When Ta2Nb3CN4 (space group P3m1) is calculated with MACE-MPA-0 (machine-learned potential), the lowest q = 0 optical phonon frequency ν_opt (minus sign if imaginary) is 63.74 cm⁻¹.
We ran GFN1-xTB (tight binding) on Al5PAs3Sb (space group #8) and found that its lowest q = 0 optical phonon frequency ν_opt (minus sign if imaginary) is 17.11 cm⁻¹.
In experiments on unstrained FeS2 (Pa-3), the electronic permittivity is 21.32 (infrared reflectivity oscillator fit) and the refractive index is 2.6 (at 550 nm). We ran LDA on marcasite FeS2 (ε_biax = -1% in the (001) plane) and found that its lowest q = 0 optical phonon frequency ν_opt (minus sign if imaginary) is 215.1 cm⁻¹, its average electronic part of the relative permittivity is 19.62 and its orientationally averaged refractive index in the long-wavelength limit is 4.430.
We ran PET-MAD-S 1.6+D3(BJ) (machine-learned potential) on In5Ga3Se6S2 (space group #156) and found that its lowest q = 0 optical phonon frequency ν_opt (minus sign if imaginary) is 12.68 cm⁻¹.
We ran PET-OMat-S (machine-learned potential) on TiGe (space group #194) and found that its lowest q = 0 optical phonon frequency ν_opt (minus sign if imaginary) is 113.8 cm⁻¹.
We ran PBE+D3 on ordered AgCl0.5Br0.5 (space group #129) and found that its lowest q = 0 optical phonon frequency ν_opt (minus sign if imaginary) is 12.44 cm⁻¹.
We ran optB88-vdW on ordered In0.5Ga0.5Se (space group #164) (remark: doubtful: the result may have an error that comes from the set-up or the analysis) and found that its lowest q = 0 optical phonon frequency ν_opt (minus sign if imaginary) is -56.56 cm⁻¹.
We ran PET-MAD-S 1.6 (machine-learned potential) on NbAl5 (space group P6322) (+1.6% uniaxial strain along [0001], other dimensions held) and found that its lowest q = 0 optical phonon frequency ν_opt (minus sign if imaginary) is 119.3 cm⁻¹.
When CuZnO2 (space group #156) is calculated with PBEsol, the lowest q = 0 optical phonon frequency ν_opt (minus sign if imaginary) is 76.40 cm⁻¹.
In the lab, unstrained HfSiO4 (phase not stated) shows an electronic permittivity of 3.8. We ran PBEsol on HfSiO4 (space group Cmmm) (on the lattice of TiSiO4) and found that its lowest q = 0 optical phonon frequency ν_opt (minus sign if imaginary) is -81.16 cm⁻¹ and its average electronic part of the relative permittivity is 4.295.
When AgAuSn2 (space group P-3m1) is calculated with PET-OMat-S (machine-learned potential), the lowest q = 0 optical phonon frequency ν_opt (minus sign if imaginary) is 53.12 cm⁻¹.
We ran PBE on NaBiS2 (space group #166) and found that its lowest q = 0 optical phonon frequency ν_opt (minus sign if imaginary) is 91.53 cm⁻¹.